Simulation summary

aqueous [Mn(C2H8N2)(H2O)4]²⁺, octahedral, sextet, ligand bound by 2 amine N; ligand, in any protonation state: ethylenediamine | ωB97M-V/SMD//B3LYP-D4 with 12 explicit outer waters (remark: a structure keeps a stray imaginary mode) | summed IAO partial charge of the outer waters: 0.38 e